First-principles data

At the HSE12s level, TaPt (space group R-3m) (remark: doubtful: it includes the strain energy of another functional's geometry) shows a ΔE (vs. P4/mmm phase) of 348.6 meV atom⁻¹. According to PBEsol, SrCaTe2 (space group R3m) has a ΔE (vs. P4/mmm phase) of 50.17 meV atom⁻¹. At the PBEsol level, Mo2RuNi (space group Pmmm) shows a ΔE (vs. P4/mmm phase) of 46.82 meV atom⁻¹, a VRH Poisson's ratio of 0.325, a polycrystalline longitudinal elastic wave velocity vl of 6.324 km s⁻¹, a polycrystalline transverse sound velocity of 3.218 km s⁻¹ and a Debye temperature derived from elastic moduli of 449.9 K. At the PBEsol level, Sr2SeTe (space group R3m) shows a ΔE (vs. P4/mmm phase) of 42.25 meV atom⁻¹. At the RPA@r2SCAN level, Pt2CuAl (space group Fm-3m) shows a ΔE (vs. P4/mmm phase) of 30.83 meV atom⁻¹.